Computed values

a monoclinic AlInO3(010) slab (Cc, monoclinic) (12.3 Å thick) was studied in SevenNet-0 (machine-learned potential), where its surface energy equals 1.15 J/m².